First-principles data

WC gives a neutral Fe-on-Y antisite in LaY2Fe9 [R-3m] (36-atom cell, from the pure elements) (remark: doubtful: it includes the strain energy of another functional's geometry) a formation energy of 0.91 eV. DFT (r2SCAN) predicts that a neutral Pd interstitial in La2IrPd3Ga4 [P-4m2] (30-atom cell, from the pure elements) has a formation energy of 0.58 eV. DFT (r2SCAN) gives a V_Ge× center (site 1 of 4) in orthorhombic ordered Sn₀.₁₂₅Ge₀.₇₅Si₀.₁₂₅ [Amm2, No. 38] (32-atom cell, from the pure elements) a formation energy of 2.22 eV. hybrid DFT (HSE06) gives an Al_Ga× center in tetragonal ordered Ga₀.₅Al₀.₅N [P4/nmm, No. 129] (32-atom cell, from the pure elements) a formation energy of -2.53 eV. N12 predicts that an In_Ir× center in hexagonal SrIr₂In₉ [P6/mmm, No. 191] (36-atom cell, from the pure elements) (remark: doubtful: it includes the strain energy of another functional's geometry) has a formation energy of 1.99 eV. hybrid DFT (HSE06) gives a Ga_Sc× center (13-fold site) in hexagonal Sc₆NiGa₂ [P6̄2m, No. 189] (27-atom cell, from the pure elements) (remark: doubtful: it includes the strain energy of another functional's geometry) a formation energy of 0.29 eV. hybrid DFT (HSE06) predicts that a Cᵢ× center in hexagonal SrRh₆As₄ [P6̄m2, No. 187] (33-atom cell, from the pure elements) (remark: doubtful: it includes the strain energy of another functional's geometry) has a formation energy of 3.52 eV. DFT (r2SCAN) gives a Cᵢ× center in monoclinic CaAg₆In₆ [C2/m, No. 12] (26-atom cell, from the pure elements) a formation energy of 3.32 eV.